At the LAK on r²SCAN geometries level, a Ga atom (bonded to 4 O; 3.45 Å from the defect) at an O vacancy holding one H (charge -1; as H on metal; the missing O was bonded to 3 Ga; nearest metals Ga at 1.5 Å, Ga at 1.7 Å, Ga at 2.2 Å, Ga at 2.9 Å and Ga at 3.4 Å) in amorphous Ga₂O₃ (remark: such values missed their lab check; a learned potential made the glass; metals trap two of the electrons, and in HSE06 such forms are almost never as stable as charge +1; includes a lasting rearrangement of the glass) shows a C_Q (e²qQ/h) of ⁷¹Ga of -22.6 MHz.

At the r2SCAN level, a Ga atom (bonded to 4 O at 1.83 to 1.91 Å) (the higher in coupling of 2 such) in amorphous GaZnO_x (Ga/Zn = 2/1) (undefected host, quenched structure no. 2) (remark: such values missed their lab check; a learned potential made the glass) shows a C_Q (e²qQ/h) of ⁷¹Ga of -14.4 MHz and an EFG tensor asymmetry of 0.63.

According to HSE06 on r²SCAN geometries, a Ga atom (bonded to 4 O at 1.79 to 1.92 Å) in amorphous In-Ga-Zn oxide (In:Ga:Zn = 4:1:1) (defect-free, quenched sample 2) (remark: such values missed their lab check; a learned potential made the glass) has a C_Q (e²qQ/h) of ⁷¹Ga of 19.2 MHz.

At the r2SCAN level, a Ga atom (bonded to 4 O; 3.94 Å from the defect) at an O vacancy (charge 0; the missing O was bonded to 2 In and 1 Ga; nearest metals Ga at 1.5 Å, In at 1.8 Å, In at 2.4 Å, Zn at 3.2 Å and Zn at 3.2 Å) in amorphous InGaZnO₄ generated with a cooling rate of 3 K/ps (remark: such values missed their lab check; a learned potential made the glass) shows a C_Q (e²qQ/h) of ⁷¹Ga of -3.1 MHz and an EFG tensor asymmetry of 0.28.

According to HSE06 on r²SCAN geometries, a Ga atom (bonded to 4 O at 1.83 to 1.89 Å) in a-InGaZnO (In:Ga:Zn = 1:3:6) (undefected host, quenched structure no. 3) (remark: such values missed their lab check; a learned potential made the glass) has a C_Q (e²qQ/h) of ⁷¹Ga of 16.6 MHz.

According to LAK on r²SCAN geometries, a Ga atom (bonded to 4 O at 1.84 to 1.91 Å) in a-InGaZnO (In:Ga:Zn = 1:1:2) (undefected host, quenched structure no. 6) (remark: such values missed their lab check; a learned potential made the glass) has a C_Q (e²qQ/h) of ⁷¹Ga of 6.2 MHz.

According to HSE06 on r²SCAN geometries, a Ga atom (bonded to 4 O; 3.08 Å from the defect) at an O vacancy holding one H (charge -1; as H on metal; the missing O was bonded to 1 In and 2 Ga; nearest metals In at 1.6 Å, Ga at 1.7 Å, Ga at 2.0 Å, Zn at 3.4 Å and In at 3.8 Å) in a-InGaZnO (In:Ga:Zn = 1:2:1) (remark: such values missed their lab check; a learned potential made the glass; metals trap two of the electrons, and in HSE06 such forms are almost never as stable as charge +1) has a C_Q (e²qQ/h) of ⁷¹Ga of -19.2 MHz.

According to r2SCAN, a Ga atom (bonded to 4 O at 1.82 to 1.86 Å) (the lower in coupling of 2 such) in a-InGaZnO (In:Ga:Zn = 1:3:2) (undefected host, quenched structure no. 4) (remark: such values missed their lab check; a learned potential made the glass) has a C_Q (e²qQ/h) of ⁷¹Ga of 8.4 MHz and an EFG tensor asymmetry of 0.39.